Calculated properties

Crystal, Symmetry, Case, Theory, Remark, Result, expt.
SrIrNiSb2, -, "(100) film, about 11 Å thick (on the ordered crystal's own axes), with Ru for the outermost Ir", HSE06, -, work function 3.9 eV, -
(110)-oriented Hg2InSe surface, C2/m, 7.8 Å thick film, PBEsol+D3(BJ), -, electron affinity 4.1 eV, -
NaSrBO3, C2/m, -, PBEsol, -, mean electron mass 0.50 m_e, -
RuAsP, P2/m, -, HSE06, -, theoretical widest gap near the Fermi level 0.719 eV; theoretical gap between filled and empty levels 0.719 eV, "RuAsP (phase not stated): optical gap = 0.8 eV (298 K, approximate, sintered powder, diffuse reflectance)"
(100)-oriented Sc2MnGe2 surface, P4/mbm, 13.0 Å thick film, r²SCAN, not the ground state, net moment 0.8 μB/atom, -
NbWSnS6, Cm, "isolated sheet, 1 ML", r²SCAN+D3(BJ)-ATM, -, cleavage energy 0.3 J/m2, -
Ti8CoNi3, C2/m, -, HSE06, "doubtful: a missing or small moment may come from starting with too little spin, or none", energy of formation -0.2 eV/atom, -
(001)-oriented TiSe2 surface, Fd-3m, 12.6 Å thick film, PBEsol, -, work function 5.5 eV, -
Ti2Sn2SSe7, P1, "V_Se× (site 2 of 5), 36-atom supercell, referenced to the pure elements", rVV10, -, defect formation energy 0.3 eV, -
(100)-oriented LaIrSn3 surface, I4mm, 7.1 Å thick film, optPBE-vdW, -, work function 4.2 eV, -
(10-10)-oriented Ti3Pd3Ge2Si surface, P-62m, 11.3 Å thick film, HSE06, doubtful: it includes the strain energy of another functional's geometry, surface energy 2.1 J/m2, -
HfZr12Al3, P4/mmm, "V_Zr× (site 2 of 5), 32-atom supercell, referenced to the pure elements", HSE06, doubtful: it includes the strain energy of another functional's geometry, defect formation energy 1.9 eV, -